SevenNet-l3i5+D3(BJ) (machine-learned potential) predicts that K2MnF4 (I4/mmm) (+0.5% biaxial strain in the (001) plane) has a V/N of 17 Å^3/atom.
PET-OMAD-S (machine-learned potential) gives SnPtCo2O4 (tin platinum cobalt oxide) (C2/m) (biaxially strained by +1.6% in the (001) plane) a V/N of 11 Å^3/atom.
GGA-PBE predicts that Pb2P2S7 (C2) (uniaxial strain ∥ [001]: -0.5%) (remark: doubtful: it relaxed to a cell whose proportions differ from the given one's by over 8%) has a V/N of 27 Å^3/atom.
DFT-LDA predicts that HfSSe (P3m1) has a V/N of 22 Å^3/atom.